First-principles data

| crystal | symmetry | system | functional | phonon frequency at 50% of cumulative κ_lat (grain size 100 nm) [1/cm] | phonon frequency at 90% of cumulative κ_lat (grain size 100 nm) [1/cm] |
|---|---|---|---|---|---|
| Ca5Sb3F | I4/mcm, No. 140 | at 300 K | r2SCAN+rVV10 | 53 | 164 |
| monoclinic technetium dioxide | - | at 300 K | r²SCAN | 135 | 274 |
| KNdSiS4 | P21, No. 4 | at 600 K | r2SCAN+rVV10 | 36 | 197 |
| defect chalcopyrite zinc aluminum telluride | - | at 600 K | r2SCAN+rVV10 | 42 | 82 |